DFT results

## CaCN2 (Pnma), (010) facet, top layer CaCN2, then CaCN2, from the bulk band edges
r2SCAN results
electron affinity: 0.40 eV

## beta-V2O5 (P21/m), F substitutional on O (F(O)), 2e site (0.68, 0.25, 0.0), in equilibrium with the decomposition products of the host
r2SCAN+rVV10 with HSE06 band edges results
remark: further charges may be stable
formation energy with Fermi level in mid gap: -0.49 eV

## rhombohedral BiAlO3, O vacancy (V(O))
DD-RSH-CAM results
remark: further charges may be stable
transition level above valence band (+2/0): 3.26 eV
transition level below conduction band (+2/0): 1.43 eV
transition level above valence band (0/-2): 4.24 eV
transition level below conduction band (0/-2): 0.45 eV

## InGaAs2 (P-4m2), Fe migration by the interstitial mechanism, ordered zinc-blende, charge +2, unpaired electrons: 4
r2SCAN results
remark: The search reached its limit of time before it had tried every likely hop, so a lower path is likelier than usual
migration barrier (within the (0 0 1) plane): 0.47 eV
upper bound on the migration barrier (in all three dimensions): 0.69 eV

## shandite Rh3Sn2S2, S vacancy hopping, path: the easiest that leads in all three directions
r2SCAN on a learned potential's paths results
migration barrier in all three directions: 2.83 eV

## Mg2Al2S5 (P-3m1), Si substitutional on Al (Si(Al))
r2SCAN+rVV10 with HSE06 band edges results
zero phonon line (hole capture at charge -1): 1.62 eV
relaxation energy (hole capture at charge -1): 0.99 eV
mean phonon energy (hole capture at charge -1): 37 meV
lower bound on the Huang Rhys factor (hole capture at charge -1): 27.0
classical barrier to nonradiative capture (hole capture at charge -1): 0.10 eV
emission peak if radiative (hole capture at charge -1): 0.63 eV

## Ga0.938V0.062N (P63mc), random mixed crystal
r2SCAN results
volume: 11.4 Å³/atom

## HfSnS3 (Pnma), H interstitial (H(i)), at the defect's most favorable μ limit
r2SCAN+rVV10 with HSE06 band edges results
formation energy with Fermi level at valence band top (charge +1): 0.37 eV
formation energy with Fermi level at valence band top (charge -1): 2.92 eV

## AgMnSnS4 (Imma), (011) facet, top layer a half-occupied layer of Sn, then Ag
r2SCAN results
surface energy: 0.46 J/m2

## TiV3O9 (C2/c), (110) facet, top layer O, then O and O
r2SCAN results
work function: 6.65 eV

## LaPd4Pt2 (I4/mmm), (101) surface, ending in half a plane of La over Pt
r2SCAN results
outer atoms move out from slab middle (La): -0.40 Å

## Na4CdU3N8 (R-3m), C on N's site, site 6c at 0 0 0.23
r2SCAN with HSE06 band edges results
remark: further charges may be stable
transition level above valence band (+3/-1): 0.59 eV
transition level below conduction band (+3/-1): 1.68 eV

## La4SnBi2 (I-42d), (101) facet, top layer La, then Bi
r2SCAN+rVV10 results
work function: 3.06 eV

## UCuGa (P63/mmc), (0001) facet, top layer a half-occupied layer of U, then CuGa
r2SCAN results
work function: 2.88 eV

## Mg2CdTeSe2 (Cmc21), (110) facet, top layer MgSe, then CdTe
r2SCAN+rVV10 results
outer atoms move out from slab middle (Mg): -0.52 Å
outer atoms move out from slab middle (Se): 0.11 Å

## NaErO2 (C2/c), Er vacancy (V(Er)), 4e site at (0, 0.31, 0.25), most favorable growth conditions for the defect
r2SCAN with HSE06 band edges results
remark: further charges may be stable
formation energy with Fermi level at valence band top (charge +3): 4.17 eV
formation energy with Fermi level at valence band top (charge +2): 3.93 eV
formation energy with Fermi level at valence band top (charge +1): 4.26 eV
formation energy with Fermi level at valence band top (charge 0): 5.31 eV
formation energy with Fermi level at valence band top (charge -1): 6.89 eV
formation energy with Fermi level at valence band top (charge -2): 7.09 eV